Calculated properties

clean Ir(111) surface, band of the skeletal bend at CH bonded to two C and Ir (mixed with the symmetric Ir-C stretch of CH bonded to two C and Ir; the 4th highest in wavenumber of 4 such; 2 modes per cell) at the reacting site after the step RuCp2 → Ru(C5H5)* + C5H5*, supercell cross-section 1.0 nm² by r²SCAN+rVV10 (remark: the product may have lower forms) -> contrib. of named motion to band 50 %
bare (10-10) surface of AlN, ordered monolayer of the sulfonic acid C4H10O3S (R-SO3H → RSO3* + H*, R = butyl, H* on a surface anion), 3.24 molecules/nm², 1 per cell by optB88-vdW on rev-vdW-DF2 geometries (remark: this kind of calculation missed its lab check; such changes were mostly too negative) -> ΔΦ (vacuum level shift, no band bending) -0.71 eV